According to transition-state theory on RPBE//r²SCAN+rVV10, the etch step (*Si)3Si• + HBr(g) → (*Si)3SiBr + H(g) (the dangling bond taking Br from HBr) on Si(111), with one H on each top Si atom (1.15 nm² cell) (remark: r2SCAN+rVV10 missed its lab check on barriers; semilocal DFT tends to lower or remove radicals' barriers) has a base-10 logarithm of the reaction rate in s⁻¹ per unoccupied site, starting from the gaseous reactant at 1 Torr and 25 °C of -5.3, a base-10 logarithm of the reaction rate in s⁻¹ per unoccupied site, starting from the gaseous reactant at 1 Torr and 250 °C of -1.3, a base-10 logarithm of the reaction rate in s⁻¹ per unoccupied site, starting from the gaseous reactant at 1 Torr and 600 °C of 1.0 and a log10 of the elementary-step rate constant in s⁻¹ from the adsorbed state at T = 25 °C of 2.8. At the PBE0-D3(BJ) on r²SCAN+rVV10 geometries level, one HF molecule in amorphous Si4O5N2 (at one cell's bottleneck, in a ring of 6 Si, 3 N and 3 O atoms, centred 2.16 Å from the nearest atom of the undisturbed glass, closest contact H to N 1.48 Å) (remark: not checked against measurements; a learned potential made the glass; for the intact gas, which may also react with the glass) shows an activation energy for permeation, from the gas phase to the top of the easiest path through the glass of 0.71 eV and a diffusion barrier (highest point on the lowest-barrier path through the glass, relative to the lowest-energy site) of 1.28 eV. According to PBE0-D3(BJ), the gas-phase reaction BMe2(OEt) → BHMe2 + MeCHO (remark: not checked against measurements) has a ΔH(298 K) of reaction of 212.0 kJ mol⁻¹ and an entropy change of the reaction at 298 K and 1 bar of 177 J/(mol K). According to rev-vdW-DF2, the reaction Mo((CH3)3CN)2(N(CH3)2)2* → Mo((CH3)3CN)2(CH3NCH2)(N(CH3)2)* + H* on Mo(110) precovered with 3.4 C2H5 per nm² (1.75 nm² of surface per periodic cell) (remark: this method missed its lab check on clean surfaces' barriers; the layer rearranges into a higher form than its reference, and a lower one may exist) has an energy barrier for the surface reaction from the adsorbed initial state of 0.47 eV, an E<sub>TS</sub> − E(gas-phase reactant) of -1.81 eV and a ΔΔE_TS (covered − clean, each vs. gas phase) of 2.45 eV. According to DFT-LDA, a 5-layer stack of WS2 in AbA BaB CbC BcB CbC stacking (stacking order: bottom → top, anions: uppercase) (remark: not checked against measurements) has a ⟨φ⟩_2 − ⟨φ⟩_1 (layer averages of the electrostatic potential at the atoms, numbered from the lowest layer) of 13.0 mV, a ⟨φ⟩_3 − ⟨φ⟩_2 (layer averages of the electrostatic potential at the atoms, numbered from the lowest layer) of 78.1 mV, a ⟨φ⟩_4 − ⟨φ⟩_3 (layer averages of the electrostatic potential at the atoms, numbered from the lowest layer) of -0.4 mV and a ⟨φ⟩_5 − ⟨φ⟩_4 (layer averages of the electrostatic potential at the atoms, numbered from the lowest layer) of -11.8 mV. At the LAK on r²SCAN geometries level, an O vacancy holding one H (charge 0; as H on metal; the missing O was bonded to 2 In and 1 Ga; nearest metals Zn at 1.7 Å, Ga at 1.9 Å, In at 2.4 Å, In at 2.5 Å and In at 3.8 Å) in amorphous In-Ga-Zn oxide (In:Ga:Zn = 1:2:1) (remark: not checked against measurements; a learned potential made the glass; it may ionize in a larger cell; this form is never the stable one in HSE06) shows a standard deviation of the full EPR spectrum due to In, Ga and H hyperfine splittings of 223.2 mT, a standard deviation of the full EPR spectrum due to In, Ga and H hyperfine splittings excluding the largest-contributing nucleus of 110.3 mT and a participation ratio P of the spin distribution (~170-atom cell, whole cell = 1) of 0.038. At the transition-state theory on rev-vdW-DF2//r²SCAN+rVV10 level, the reaction [C3H8N]* + HfCl4 → Cl* + [C3H8N]HfCl3* at a full inhibitor layer of trimethylamine (bound by NMe3 → C3H8N* + ½ H2; 3.4 per nm²) on bare W(110) (1.48 nm² cell, gas at 10 Pa) (remark: not checked against measurements; a product has no bond to the surface, and might desorb; includes a rearrangement of the surface; the product can fall back, so it assumes a further step that takes 1 s; the top may be a constrained point on the way into the layer; with estimated vibrations) shows a log10 of the site-normalized net reaction rate in s⁻¹ at 150 °C, with competing channels neglected of -8.3, a log10 of the site-normalized net reaction rate in s⁻¹ at 250 °C, with competing channels neglected of -9.4 and a log10 of the site-normalized net reaction rate in s⁻¹ at 350 °C, with competing channels neglected of -10.1. According to transition-state theory on r²SCAN+rVV10, the reaction SiMe(NMe2)3 → SiC7H21N3(H)* (in which the surface's O-H bond parts, with what it took from the surface in brackets; SiMe(NMe2)3 = tris(dimethylamino)(methyl)silane) on amorphous SiO<sub>2</sub> film surface with an areal OH density of 4.1/nm² (A = 1.45 nm², P = 10 Pa) (remark: this method missed its lab check on sticking probabilities; one patch of a glass that a learned potential made; the reference surface relaxed to a lower form; the slab has a lower form) has a base-10 logarithm of the reverse rate coefficient in s⁻¹ at 250 °C of 9.9. According to ωB97M-V//r²SCAN+rVV10, the reaction Hf(C2H5)2* + F* + Zn(C2H5)2(g) → Hf(C2H5)3* + ZnF(C2H5)(g) at a top Hf atom (originally bonded to 6 F) on HfF<sub>4</sub> in the amorphous phase (simulation cell with a 1.39 nm² cross-section parallel to the surface) (remark: not checked against measurements; one site of one small amorphous model) has a reaction energy of ligand uptake of 1.58 eV. At the rev-vdW-DF2 level, atomic F adsorbed on Ir(111), with a quarter layer of O in fcc hollows (2×2) (coverage of 0.98 nm⁻²) shows a shortest adsorbate–surface F–Ir distance of 1.95 angstrom. At the HISS level, an S vacancy near the interface of amorphous SiO2 on monolayer MoS2 (1.5 Å into the monolayer MoS2 from interface 2, at a site bonded to 3 Mo) (remark: one site in one model; shallow levels aren't counted; a nearby site is lower; the defect moves or rebonds away from this site; a broken-symmetry spin state) shows a stable charge state with the Fermi level at the VBM of monolayer MoS<sub>2</sub> of 1 e and a stable defect charge at E<sub>C</sub> − E<sub>F</sub> = 0 in 1L MoS<sub>2</sub> of -2 e. At the harmonic transition-state theory on RPBE//rev-vdW-DF2 level, the reaction Ir(acac)(CO)2* → Ir(acac)(CO)* + CO* on Al/Ir-terminated IrAl(110) (acac: acetylacetonate) shows a log10 of the rate constant of the forward reaction in s⁻¹ at 200 °C of 8.6, a log10 of the rate constant of the forward reaction in s⁻¹ at 300 °C of 9.4, a log10 of the rate constant of the forward reaction in s⁻¹ at 400 °C of 10.0, a common logarithm of the rate constant of the back reaction in s⁻¹ per site, at 300 °C and unit coverages of 9.8 and a log10 of the probability of reaction per surface impingement from the gas at 300 °C of -1.8. At the r²SCAN+rVV10 level, a freestanding (100)-oriented monoclinic HfO<sub>2</sub> (P21/c) thin film with a thickness of 6 cation layers (Cl substituted for O at 2 Cl per O, 1 O replaced per 27 Å² on each face) (remark: not checked against measurements) shows a d_1,2 (cation layers numbered from the surface, mean of both surfaces) of 2.330 angstrom, a d_2,3 (cation layers numbered from the surface, mean of both surfaces) of 2.780 angstrom and a d_3,4 (cation layers numbered from the surface, mean of both surfaces) of 2.238 angstrom. According to HSE06 on r²SCAN geometries, an O atom (bonded to 1 In, 1 Ga and 2 Zn; 3.36 Å from the defect) at interstitial H (charge -1; as a hydroxyl; nearest metals In at 2.6 Å, In at 2.6 Å, In at 2.8 Å, Zn at 3.1 Å and In at 3.2 Å) in a-In–Ga–Zn–O with cation ratio In:Ga:Zn = 2:2:1 (remark: such values missed their lab check; a learned potential made the glass; metals trap two of the electrons, and in HSE06 such forms are almost never as stable as charge +1; includes a lasting rearrangement of the glass) has a ¹⁷O quadrupole coupling constant (C_Q) of 3.11 MHz. At the B2GP-PLYP-D3(BJ)//ωB97X-D3(BJ) level, gaseous Bi(OMe)2 (name: dimethoxobismuth) (remark: not checked against measurements) shows a first vertical ionization energy of 7.50 eV, an IP_ad of 7.03 eV, a vertical first electron affinity of 1.14 eV, an adiabatic electron affinity E<sub>ea</sub> of 1.45 eV and an anion VDE of 1.51 eV. At the PBEsol on r²SCAN geometries level, vacancy-mediated migration of Cu in vanadium nitride (VN) (P-6m2) (on the V sublattice, in a pair with one V vacancy) (remark: not checked against measurements; a structure wasn't relaxed in its final electronic state) shows a vacancy–solute binding energy, positive for attraction of 0.31 eV.